When WMoCuPt (space group Pmmm) is calculated with PET-OMAD-S (machine-learned potential), the G<sub>H</sub> is 92.03 GPa, the Young's modulus (Voigt–Reuss–Hill average) is 246.5 GPa, the Voigt-Reuss-Hill Poisson ratio ν<sub>VRH</sub> is 0.339, the longitudinal sound velocity v<sub>l</sub> (polycrystalline) is 4.914 km s⁻¹, the polycrystalline transverse sound velocity is 2.423 km s⁻¹ and the elastic Debye temperature θ<sub>D</sub> is 334.0 K.
We ran PBEsol on Cs<sub>3</sub>KLi<sub>2</sub>P<sub>2</sub> (space group Pm) and found that its G<sub>H</sub> is 6.09 GPa, its Young's modulus (Voigt–Reuss–Hill average) is 16.27 GPa, its Voigt-Reuss-Hill Poisson ratio ν<sub>VRH</sub> is 0.335, its longitudinal sound velocity v<sub>l</sub> (polycrystalline) is 2.728 km s⁻¹ and its polycrystalline transverse sound velocity is 1.358 km s⁻¹.
When ZrRhBi (space group F-43m) is calculated with MACE-MPA-0+D3(BJ) (machine-learned potential), the G<sub>H</sub> is 59.38 GPa, the Young's modulus (Voigt–Reuss–Hill average) is 157.3 GPa, the elastic constant C<sub>11</sub> is 224.6 GPa, the elastic constant C<sub>12</sub> is 111.8 GPa, the elastic constant C<sub>44</sub> is 61.43 GPa and the Voigt-Reuss-Hill Poisson ratio ν<sub>VRH</sub> is 0.325.
We ran SevenNet-l3i5 (machine-learned potential) on MnAg8 (space group I4/mmm) (remark: not the ground state) and found that its G<sub>H</sub> is 22.80 GPa, its Young's modulus (Voigt–Reuss–Hill average) is 63.55 GPa, its elastic constant C<sub>11</sub> is 139.0 GPa, its elastic constant C<sub>12</sub> is 69.90 GPa, its elastic constant C<sub>13</sub> is 89.78 GPa and its elastic constant C<sub>33</sub> is 117.8 GPa.